We ran RPBE//rev-vdW-DF2 on the reaction SiCl3CH3* → CH3* + SiCl3* on Ru(0001) (remark: not checked against measurements) and found that its ΔE of reaction with adsorbates at infinite separation is -0.96 eV. We ran rev-vdW-DF2 on the reaction Rh(EtCp)(chd)* + O* → Rh(chd)* + cyclo[C(CH2CH3)(O)CHCHCHCH]* on Rh(211) (chd: 1,3-cyclohexadiene) (remark: this method puts whole depositions too far uphill) and found that its ΔE of reaction with adsorbates at infinite separation is -0.65 eV. We ran HSE06-D3(BJ)//r2SCAN+rVV10 on the reaction O-H* + O-Si(SiCl3)Cl2* → (O)2Si(SiCl3)Cl* + HCl (later ligand exchange; following O-H* + Si2Cl6 → O-Si(SiCl3)Cl2* + HCl; the grafted Si is bonded to one O of the surface; SiCl3 = trichlorosilyl) on a-SiO2 with 4.1 OH/nm² (1.45 nm² surface cell) (remark: not checked against measurements; one patch of a glass that a learned potential made) and found that its reaction energy to infinitely separated products (best site among those sampled) is 0.97 eV. When the surface step Mo(C2H5)I3* + H* → MoI3* + C2H6* on the (110) face of molybdenum is calculated with rev-vdW-DF2 (remark: this method puts whole depositions too far uphill; a bond is so stretched that an adsorbate may be little more than its pieces), the ΔE of reaction with adsorbates at infinite separation is 0.30 eV. We ran optB88-vdW//r2SCAN+rVV10 on the reaction Si-H* + Si2H6 → Si-SiH2(SiH3)* + H2 on Si(110), with one H on each top Si atom (1.25 nm² cell) (remark: not checked against measurements) and found that its reaction energy from the separated reactants to the adsorbed products is -0.34 eV, its E(separated products) − E(separated reactants) is -0.27 eV and its energy of desorption of the volatile product is 0.07 eV. When the reaction Hf(NMe2)4 → Hf(NMe2)3* + NMe2* (Hf(NMe2)4 = tetrakis(dimethylamido)hafnium) at a full inhibitor layer of diethyl sulfide (bound by Et2S → C4H9S* + ½ H2; 2.7 per nm²), less one molecule per cell, on clean Cu(111) surface (1.48 nm² supercell) is calculated with rev-vdW-DF2//r2SCAN+rVV10 (remark: not checked against measurements; the inhibitors move aside, over an unknown barrier), the reaction energy from the separated reactants to the adsorbed products is 0.24 eV. When the reaction Ir(CH2CHCH2)2* + O* → Ir(CH2CHCH2)* + CH2CH(CH2)O* on Ir(111) is calculated with optB88-vdW//rev-vdW-DF2 (remark: this method puts whole depositions too far uphill), the ΔE of reaction with adsorbates at infinite separation is 0.21 eV. When the reaction N-H* + PH2(tBu) → N-PH(tBu)* + H2 (PH2(tBu) = (tert-butyl)phosphine) on a-Si3N4 surface bearing 4.3 NH2 groups and 4.3 NH groups per nm² (1.16 nm² supercell) is calculated with rev-vdW-DF2//r2SCAN+rVV10 (remark: not checked against measurements; its edge-sharing tetrahedra may be unusually reactive; one patch of a glass that a learned potential made; the slab has a lower form), the reaction energy from the separated reactants to the adsorbed products is -0.14 eV, the E(separated products) − E(separated reactants) is -0.06 eV and the energy of desorption of the volatile product is 0.08 eV.